Simulation summary

HSE06 ΔSCF on r²SCAN geometries run on a-InGaZnO (In:Ga:Zn = 2:1:3), In atom (with a share of the trapped electrons; neighbours O at 2.05, 2.27, 2.29 and 2.58 Å; nearest metal Zn at 2.59 Å; 4.78 Å from the defect) at an O vacancy holding one H (charge -1; as H on metal; the missing O was bonded to 2 In and 2 Zn; nearest metals Zn at 1.9 Å, In at 1.9 Å, Zn at 2.3 Å, In at 2.6 Å and Zn at 3.7 Å) (remark: not checked against measurements; a learned potential made the glass; it may ionize in a larger cell; metals trap two of the electrons, and in HSE06 such forms are almost never as stable as charge +1; without the cell's charged background, about 0.2 eV higher per unit of positive charge) finished: core-level In 3d binding-energy shift (relative to its element's mean in the defect-free film) = -0.52 eV
r²SCAN ΔSCF run on beta-silicon nitride, N_i defect, charge -1, on the N site with 3 Si at 1.73 to 1.74 Å, atom: Si with 5 N at 1.74 to 1.84 Å, 1.8 Å from the defect (remark: such values missed their lab check; the frozen core may make Si's shifts 10 to 20% too large) finished: core-level Si 2p binding-energy shift (relative to the perfect crystal) = -0.83 eV, initial-state part of the Si 2p shift (relative to the perfect crystal) = -0.75 eV, final-state (screening) part of the Si 2p shift (relative to the perfect crystal) = -0.08 eV
HISS + one-dimensional multiphonon theory with HSE06 coupling run on zinc blende SiGe, F_i defect, an ordered alloy, net spin 0 μB at charge +1 and 1 μB at charge 0 (remark: the same atoms are lower as another defect; one charge is never the lowest (negative U); from an extrapolated curve; near or past the s-wave limit, so it only shows fast capture; such values missed their lab check badly, and real capture can be far faster) finished: direct multiphonon capture cross-section at 300 K (electron capture at charge +1) = 5.6e-13 cm²
DFT-PBEsol run on RuAl (CsCl prototype), Σ3 (111)[1-10] symmetric tilt grain boundary, Co on Ru site, one solute atom per 0.62 nm² (remark: not checked against measurements; the fracture surfaces are metastable) finished: Rice-Wang change in the work of separation per solute atom (negative if embrittling) (solute at its most stable site on either fracture surface) = -0.45 eV